Simulation summary

According to rMS-RPBEl, PdTi4 (I4/mmm) has a mean atomic volume of 16.6 Å³ per atom.
According to MACE-MPA-0+D3(BJ) (machine-learned potential), SbAsO4 (I4_1/a) has a formation energy of -1.42 eV per atom.
At the DFT-r2SCAN level, W2HfSi6 (C222) (remark: doubtful) shows a room-temperature resistivity of 60.9 μΩ cm.
According to SevenNet-l3i5 (machine-learned potential), L10 IrTa has a modulus of rigidity (Hill average) of 62.06 GPa, an aggregate Young's modulus Y (VRH) of 173.7 GPa, an elastic stiffness constant C11 of 353.6 GPa, an elastic stiffness constant C12 of 250.7 GPa, an elastic stiffness constant C13 of 255.0 GPa and an elastic stiffness constant C33 of 353.2 GPa.